1. tetragonal BaWO$_{4}$, tungsten-site indium, 1 in 8: DFT-r2SCAN lattice parameter a 5.679 angstrom, cell length c 12.71 angstrom, average nearest-neighbor distance at the 4-coordinate dopant site 2.048 angstrom, relative change in volume per atom 1.441 %